{"formula": "α-cristobalite SiO2(101) with 4.9 single silanols per nm²", "case": "reaction O-H* + Fe(acac)3 → O-Fe(acac)2* + Hacac (first ligand exchange), 1.63 nm² cell", "xc": "RPBE//r²SCAN+rVV10", "remark": "r2SCAN+rVV10 missed its lab check on barriers; a higher saddle may lie on the way; no saddle was found", "activation energy from the adsorbed state [eV]": -0.14, "overall reaction barrier, maximum energy rise from any state to a subsequent state, including product desorption [eV]": 0.74}
{"formula": "bare IrO2(110)", "case": "etch step *OH + *OH → *O + H2O(g) (H2O forming from OH and a neighbouring OH; once the site has reacted with 2 HCl), 1.20 nm² cell", "xc": "RPBE//r²SCAN+rVV10", "remark": "not checked against measurements; the initial surface may have a lower form", "barrier height [eV]": 2.34}
{"formula": "otherwise uncovered (10-10) surface of GaN", "case": "reaction SiH2Cl2(g) + NH2* → NH(SiH2Cl)* + HCl(g) (exchange with a surface group; the two bonds swap partners) at a surface Ga atom, N-H at a neighbouring site, 1.32 nm² periodic surface cell", "xc": "r²SCAN+rVV10", "remark": "not checked against measurements; a barrierless path may exist; a lower path may exist", "activation barrier relative to an intermediate [eV]": 1.57, "energy of the transition state above the separated reactants [eV]": -0.65, "reverse barrier from an intermediate [eV]": 1.18, "overall reaction barrier, maximum energy rise from any state to a subsequent state, including product desorption [eV]": 1.79}
{"formula": "otherwise H-saturated Ge(001)(2×1)", "case": "reaction I* + H* → HI(g) (recombinative desorption) at neighbouring atoms of two dimers in one row (Ge-I and Ge-H), A = 2.56 nm² per surface cell", "xc": "rev-vdW-DF2//r²SCAN+rVV10", "remark": "r2SCAN+rVV10 missed its lab check on barriers; no saddle was found", "forward activation energy [eV]": 2.22}
{"formula": "bare (101) surface of anatase TiO2", "case": "etch step F2(g) → F (on 1 O) + F (on 1 Ti) (F2 breaking its F-F bond), simulation cell of 1.16 nm²", "xc": "r²SCAN+rVV10", "remark": "not checked against measurements", "activation energy from the adsorbed state [eV]": 0.01, "ΔETS vs. isolated reactants [eV]": -0.29, "activation energy of the reverse reaction [eV]": 1.87, "overall barrier height (largest energy of any state relative to any preceding state) [eV]": 0.01}
{"formula": "fluorinated rutile GeO2(110) with 5.6 terminal and 5.6 bridging F per nm²", "case": "etch step *GeF + *O + HF(g) + HF(g) → *GeF-F + *O-H + HF(g) (HF splitting its H-F bond over GeF and O, with a second HF as the proton's relay), simulation cell of 1.07 nm²", "xc": "RPBE//r²SCAN+rVV10", "remark": "not checked against measurements; other bonds change too; sensitive to the slab's thickness", "activation energy from the adsorbed state [eV]": 2.41, "ΔETS vs. isolated reactants [eV]": 2.26, "backward barrier from the surface-bound products [eV]": 1.05}
{"formula": "amorphous-phase Al3O3N", "case": "reaction Al-N + NH3 → Al-NH2 + H-N of one molecule with one Al-N bond, at the bond giving the lowest saddle point located", "xc": "r²SCAN+rVV10", "remark": "barely checked against measurements; a learned potential made the glass; probably about 0.2 eV too low, to judge by coupled cluster on molecules; the search is unsure in glasses with a metal; the molecule may have easier ways to react; includes the molecule's move from another atom, where it may react more easily", "ΔE‡ relative to the molecule's lowest minimum beside the bond [eV]": 0.05}
{"formula": "Si(001)-2×1 topped by a layer of Ge and otherwise clean", "case": "reaction CH2CH(CH3)2* → H* + CH2C(CH3)2(g) (β-hydride elimination; the group's β H atom goes to a surface Ge atom that is two bonds from its site) at the two atoms of one dimer (Ge-CH2CH(CH3)2 and Ge-H), in-plane supercell area of 2.36 nm²", "xc": "HSE06-D3(BJ)//r²SCAN+rVV10", "remark": "not checked against measurements; a state with two lone dangling bonds may have a lower, spin-polarized form", "activation energy Ea [eV]": 1.54, "backward activation energy from the adsorbed product complex [eV]": 0.62, "effective barrier with desorption included (largest climb from any state to a later one along the reaction path) [eV]": 1.94}
{"formula": "hydroxylated rutile SnO2(110), with 4.7 terminal OH and 4.7 bridging OH per nm²", "case": "reaction O-Sn(OMe)3* + H2O → O-Sn(OH)(OMe)2* + MeOH (co-reactant's ligand exchange; following O-H* + Sn(OMe)4 → O-Sn(OMe)3* + MeOH; the grafted Sn is bonded to one O and one OH of the surface), in-plane supercell area of 1.29 nm²", "xc": "rev-vdW-DF2//r²SCAN+rVV10", "remark": "r2SCAN+rVV10 missed its lab check on barriers; a barrierless path may exist; a lower path may exist; sensitive to the slab's thickness; the starting surface has a lower form", "activation energy from the adsorbed state [eV]": 0.35, "ΔETS (vs. separated reactants) [eV]": -0.32, "backward activation energy from the adsorbed product complex [eV]": 0.13, "effective barrier with desorption included (largest climb from any state to a later one along the reaction path) [eV]": 0.75}
{"formula": "hydroxylated α-Al2O3(0001) (15.3 bridging OH nm⁻²)", "case": "reaction O-H* + Al2Cl6 → O-Al2Cl5* + HCl (first ligand exchange), in-plane supercell area of 1.37 nm²", "xc": "HSE06-D3(BJ)//r²SCAN+rVV10", "remark": "r2SCAN+rVV10 missed its lab check on barriers; a barrierless path may exist; a higher saddle may lie on the way", "activation energy from the adsorbed state [eV]": 1.21, "ΔETS (vs. separated reactants) [eV]": -2.38}
{"formula": "(10-10)-oriented AlN functionalized with a single NH2 at every surface Al site and a single H at every surface N site", "case": "reaction NH2* + H2O2 → OOH* + NH3 (surface group's replacement), in-plane supercell area of 0.93 nm²", "xc": "RPBE//r²SCAN+rVV10", "remark": "not checked against measurements; other bonds change too", "activation energy from the adsorbed state [eV]": 0.97, "ΔETS (vs. separated reactants) [eV]": 0.80, "reverse barrier from an intermediate [eV]": 0.21}
{"formula": "bare monoclinic ZrO2(-111)", "case": "reaction Sn(NMe2)4 → Sn(NMe2)3* + NMe2* (dissociative adsorption), in-plane supercell area of 1.33 nm²", "xc": "HSE06-D3(BJ)//r²SCAN+rVV10", "remark": "r2SCAN+rVV10 missed its lab check on barriers", "activation energy from the adsorbed state [eV]": 0.33, "ΔETS (vs. separated reactants) [eV]": -3.09, "reverse barrier height [eV]": 0.04, "overall barrier height, max(Ej − Ei) over all states i and later states j [eV]": 0.33}